Computed values

When a neutral V_Te center (site 2 of 5) in Cd₅ZnSTe₅ (Pmm2, No. 25) (pure-element reservoirs, 24-atom supercell) is calculated with r2SCAN+rVV10 (remark: doubtful: it includes the strain energy of another functional's geometry), the E_form is 2.98 eV.

We ran SG4 on a neutral Kr interstitial in Zr2CuAs4 (P-4m2) (28-atom cell, from the pure elements) (remark: doubtful: it includes the strain energy of another functional's geometry) and found that its E_form is 5.45 eV.